DFT results

Compound; Case; Theory; Remark; Result
interstitial O near the interface of HfO2/SiO2 on Si(001); 0.6 Å into the Si from interface 1, the upper (001) face of Si against SiO2, bonded to 2 Si at charge 0, bonded to 2 Si at charge -2; HISS; "one site in one model; one charge is only metastable; not converged with the cell's size; the same calculation in HSE06 missed its lab check"; "(0/-1) charge transition level above the Si VBM 4.92 eV; (0/-2) charge transition level above the Si VBM 3.02 eV"
oxygen vacancy near the interface of silicon (001) with SiO₂; 0.2 Å into the Si from interface 2, at a site bonded to 2 Si; DFT (r2SCAN); "one site in one model; one charge is only metastable; the same calculation in HSE06 missed its lab check"; "(+2/+1) charge transition level above the Si VBM -0.34 eV; (+2/0) charge transition level above the Si VBM -0.81 eV; (+1/0) charge transition level above the Si VBM -1.27 eV"
an N vacancy with added O near the interface of Si3N4 on Si(001); 0.1 Å into the Si from interface 1; DFT (r2SCAN); "one site in one model; the same calculation in HSE06 missed its lab check"; (+1/0) charge transition level above the Si VBM 0.28 eV
nitrogen vacancy near the interface of silicon (001) with Si₄O₅N₂; 1.0 Å into the amorphous Si4O5N2 from interface 2, at a site bonded to 3 Si; TASK; "one site in one model; the defect moves or rebonds away from this site; the same calculation in HSE06 missed its lab check"; (+1/0) charge transition level above the Si VBM 0.16 eV